With r²SCAN, we obtain for a-Co55Cr22B23 (at.%) (remark: a learned potential made the glass) a mass per unit volume of 7.70 g/cm³.
With r2SCAN+rVV10, we obtain for non-crystalline Si0.58Ca0.42O1.19N0.26 (remark: a learned potential made the glass) a mass per unit volume of 2.82 g/cm³.